Compound & Space group & System & Method & E$_{vac}$ − E$_{VBM}$ [eV] \\
\hline
ordered Y$_{2}$Mg$_{0.25}$Cd$_{0.75}$Se$_{4}$ & #115 & (110) face & r2SCAN+rVV10 & 5.8 \\
NaBiCd$_{4}$O$_{4}$(BO$_{3}$)$_{2}$ & #62 & (110) face & r²SCAN & 5.7 \\
rutile lead dioxide & - & (110) face & r2SCAN+rVV10 & 7.8 \\
AgHg$_{2}$BS$_{4}$ & #31 & (110) face & r²SCAN & 6.0 \\
Sc$_{2}$GeO$_{5}$ & #58 & (110) face & r²SCAN & 7.3 \\
ordered Zn$_{5}$In$_{0.5}$Ga$_{1.5}$O$_{8}$ & #10 & (001) face & r²SCAN & 6.6 \\
KBaSnTaO$_{6}$ & #216 & (110) face & r²SCAN & 6.3 \\
LiSr$_{3}$AlSb$_{2}$Se$_{2}$ & #14 & (10-2) face & r2SCAN+rVV10 & 4.0 \\
monazite-type BiPO4 & P21/c & (110) surface & r²SCAN & 7.5 \\
chalcopyrite BeGeAs$_{2}$ & - & (110) face & r²SCAN & 5.3 \\
titanyl nitrate (TiO(NO$_{3}$)$_{2}$) & #43 & (010) face & r2SCAN+U+rVV10 & 8.8 \\
BiCuCl$_{4}$ & #14 & (100) face & r²SCAN & 6.2 \\